| formula | space group | system | theory | remark | result |
|---|---|---|---|---|---|
| Ba2F5 | Ibam, No. 72 | S_F (site 2 of 3), sublattice concentration 1/20 | DFT-r2SCAN | - | mean dopant-site bond length (CN = 2) 1.677 Å; per-atom volume change ΔV/V_0 16.80 % |
| HgCuSeBr | Pmma, No. 51 | Al_Hg (site 2 of 2), sublattice concentration 1/8 | DFT-r2SCAN | - | mean dopant-site bond length (CN = 2) 2.367 Å; per-atom volume change ΔV/V_0 0.141 % |
| tetracobalt nitride | Pm-3m, No. 221 | Cd_Co (14-fold site), 3.12% Cd doping | DFT-PBEsol | - | mean dopant-site bond length (CN = 2) 2.113 Å; per-atom volume change ΔV/V_0 2.236 % |
| ZnIrBa2O6 | Fm-3m, No. 225 | S_O, 16.7% S doping | DFT-r2SCAN | not the ground state | mean dopant-site bond length (CN = 2) 2.363 Å; per-atom volume change ΔV/V_0 20.22 % |
| cubic double perovskite strontium aluminum tantalate | - | Se_O, sublattice concentration 1/24 | DFT-HSE06 | - | mean dopant-site bond length (CN = 2) 2.415 Å; per-atom volume change ΔV/V_0 7.327 % |
| elemental sulfur | P3221, No. 154 | Ag_S, sublattice concentration 1/54 | DFT-r2SCAN | - | mean dopant-site bond length (CN = 2) 2.474 Å; per-atom volume change ΔV/V_0 -0.683 % |
| selenium disulphide | P1, No. 1 | Bi_Se (site 1 of 2), sublattice concentration 1/12 | rVV10 | - | mean dopant-site bond length (CN = 2) 2.711 Å; per-atom volume change ΔV/V_0 -0.498 % |
| YbNaCs2Cl6 | Fm-3m, No. 225 | O_Cl, sublattice concentration 1/24 | DFT-PBEsol | doubtful | mean dopant-site bond length (CN = 2) 2.187 Å |
| nickel(II) metaborate | C2/c, No. 15 | Br_O (site 1 of 2), 12.5% Br doping | DFT-r2SCAN | not the ground state | mean dopant-site bond length (CN = 2) 2.197 Å; per-atom volume change ΔV/V_0 38.84 % |
| In2BSb3 | I-4m2 | S substituting for Sb (next to 2 B), 1 in 15 | DFT-r2SCAN | doubtful: a label or description may not fit the structure that was computed | mean dopant-site bond length (CN = 2) 2.253 Å |
| sulfuric anhydride | P21/c, No. 14 | Br_O (site 1 of 3), sublattice concentration 1/24 | r²SCAN+D3(BJ) | - | mean dopant-site bond length (CN = 2) 2.556 Å; per-atom volume change ΔV/V_0 17.65 % |
| potassium biselenite | P-1, No. 2 | Cl_O (next to 1 H and 1 Se), sublattice concentration 1/12 | DFT-HSE06 | - | mean dopant-site bond length (CN = 2) 2.582 Å; per-atom volume change ΔV/V_0 22.31 % |